Calculations on 4H SiC(11-20) grown on cubic In2O3(100) with r2SCAN+rVV10 yield a shortest film–substrate distance of 1.62 angstrom.
With r2SCAN+rVV10, we obtain for tetragonal ZnSnAs2(100) covered by cubic GaSb(100), coincidence cell 3 (remark: not checked against measurements) a VBM of GaSb relative to ZnSnAs2 of 0.29 eV and a CBM of GaSb relative to ZnSnAs2 of 0.31 eV.
With r2SCAN+rVV10, we obtain for orthorhombic YF3(101) grown on cubic Fe(110) (remark: an idealized interface; this method failed its lab check) a static (relaxed-ion) inverse interfacial capacitance of 0.5 m²/F and an excess equivalent oxide thickness Δteq with ions relaxed in the field of 0.2 angstrom.
With r²SCAN, we obtain for the Mo2N/Ge(111) interface an interfacial energy γ of 1.24 J m⁻².
Calculations on the CrB/ZnS(001) interface with r²SCAN yield an interfacial energy γ of 2.30 J m⁻².
With r2SCAN+rVV10 with HSE06 band edges, we obtain for R-3m SrSn2As2(0001) on P63/mmc YSF(0001) (remark: this method failed a lab check: a barrier's change between two metals on one substrate) a ΦBn of 0.27 eV and a ΦBp of 3.26 eV.
Calculations on tetragonal TiSb2(110) grown on cubic Ba2MgWO6(111) with r2SCAN+rVV10 yield a shortest film–substrate distance of 2.07 angstrom and an interface dipole Δ of 2.57 eV.
Calculations on the HfO2–crystalline PtZn interface, with 4.5 interfacial O atoms per nm² with r2SCAN with HSE06 band edges (remark: a learned potential made the glass; doubtful) yield a ΦBp of 2.652 eV.
Calculations on tetragonal TaMoN(001) grown on cubic TaN(100) with r2SCAN+rVV10 yield an interfacial work of separation of 3.64 J m⁻², a shortest film–substrate distance of 2.24 angstrom and a CPD of -0.36 eV.
With r2SCAN with hybrid band edges, we obtain for the SixHf1−xO2 (x = 0.6)/GaN heterojunction (remark: a learned potential made the glass) a ΔEv (hole barrier) of 1.624 eV.
With r2SCAN+rVV10, we obtain for hexagonal Sc5Ge3(10-11) grown on monoclinic MoTe2(001) an interfacial work of separation of 1.15 J m⁻², a shortest film–substrate distance of 2.76 angstrom and a CPD of -1.42 eV.
With r2SCAN with HSE06 band edges, we obtain for the HfSiO4–crystalline WN interface, with 4.5 interfacial O atoms per nm² (remark: a learned potential made the glass; doubtful) a ΦBp of 3.849 eV.